Simulation summary

Calculations on LiSr3Ti5Ta3O21 (Cmc21, #36) with r2SCAN yield a crystallographic density Dx of 5.72 g/cc, an energy relative to competing phases of 27 meV per atom and a cohesive energy Ec of 6.73 eV per atom.

With r2SCAN, we obtain for Zn2Al2S5 (P21, #4) a crystallographic density Dx of 3.07 g/cc, an energy relative to competing phases of 15 meV per atom and a cohesive energy Ec of 3.90 eV per atom.

Calculations on NbV3O8 (Cm, #8) with r²SCAN+U yield a crystallographic density Dx of 4.25 g/cc and an energy relative to competing phases of 30 meV per atom.

Calculations on In4SnBi4 (I4/m, #87) with r²SCAN+rVV10 yield a crystallographic density Dx of 9.09 g/cc, an energy relative to competing phases of 131 meV per atom, a cohesive energy Ec of 2.60 eV per atom and an electronic density of states at the Fermi level N(EF) of 0.56 per eV per atom.

With r²SCAN+rVV10, we obtain for CaSeO4 (I41/a) a crystallographic density Dx of 4.15 g/cc, an energy relative to competing phases of -120 meV per atom and a cohesive energy Ec of 4.57 eV per atom. As measured, CaSeO4 (I41/a) has a density of 3.93 g/cm³ (tetragonal).

With r²SCAN+rVV10, we obtain for Sb4As2Se3 (P-3m1, #164) a crystallographic density Dx of 5.96 g/cc, an energy relative to competing phases of 24 meV per atom, a cohesive energy Ec of 2.97 eV per atom and an electronic density of states at the Fermi level N(EF) of 0.08 per eV per atom.

Calculations on YTaRu2 (P4/mmm, #123) with r2SCAN yield a crystallographic density Dx of 11.15 g/cc, an energy relative to competing phases of -22 meV per atom, a cohesive energy Ec of 6.61 eV per atom and an electronic density of states at the Fermi level N(EF) of 0.35 per eV per atom.

Calculations on Ni15PtGe4 (P4/mmm, #123) with r2SCAN yield a crystallographic density Dx of 10.11 g/cc, an energy relative to competing phases of 27 meV per atom, a cohesive energy Ec of 4.74 eV per atom and an electronic density of states at the Fermi level N(EF) of 0.88 per eV per atom.